Simulation summary

| formula | system | method | remark | result |
|---|---|---|---|---|
| low-density amorphous structure of InGaZnO4 at 5.24 grams per cubic centimetre | Ga atom (bonded to 4 O; 3.78 Å from the defect) at interstitial H (charge +1; as a hydroxyl; nearest metals Zn at 2.4 Å, Zn at 2.4 Å, In at 2.7 Å, In at 2.7 Å and In at 2.7 Å) | LAK on r2SCAN geometries | such values missed their lab check; a learned potential made the glass | quadrupole coupling C_Q of ⁷¹Ga 13.3 MHz |
| amorphous Ga2O3 | Ga atom (bonded to 5 O at 1.88 to 1.99 Å), defect-free, quenched sample 2 | DFT (r2SCAN) | such values missed their lab check; a learned potential made the glass | quadrupole coupling C_Q of ⁷¹Ga 6.7 MHz; field-gradient asymmetry η 0.72 |